formula, space group, case, functional, result
Sr₂CaCu₂, #127, -, r2SCAN meta-GGA, lattice constant a 8.114 Å; c-axis lattice parameter 4.560 Å
Co₆Al₇Ga, #6, -, HISS, calculated band gap Eg 0.0 eV
(112̄0)-oriented SrBeSbH surface, #156, 12.6 Å slab, HSE06 hybrid DFT, calculated band gap Eg 1.7 eV
A15 V₃Pt, #223, "Sn at the Pt position (Sn_Pt), substituted fraction x = 1/8", DFT (PBEsol), substitution energy E_sub 1.4 eV
(010)-oriented Hg₃Se₂Te surface, #9, 20.0 Å slab, r2SCAN meta-GGA, nearest-neighbor distance averaged over all atoms 2.676 Å; height difference between the highest and lowest nuclei in the film 18.41 Å; closest atom–atom distance 2.605 Å
MgCdSSe, Cm, "neutral Se-on-S antisite (next to 2 Cd and 2 Mg), 36-atom cell", r2SCANh, calculated max. energy gap near EF 2.749 eV; calculated E_gap (HOMO-LUMO) 2.749 eV
zinc blende ZnO, -, "P at the O position (P_O), substituted fraction x = 1/16", GAM, total spin moment ms of the cell 1 Bohr magnetons; highest spin magnetic moment among all atomic sites 0.236 Bohr magnetons
FeNi₂GeO₆, #146, "neutral Ge self-interstitial (Geᵢ), supercell size: 40 atoms", AM05, DOS near EF (about ±0.4 eV) 0.481 states/eV per atom; spin polarisation in the vicinity of the Fermi level -19.03 %; total spin moment ms of the cell 33.46 Bohr magnetons; highest spin magnetic moment among all atomic sites 3.882 Bohr magnetons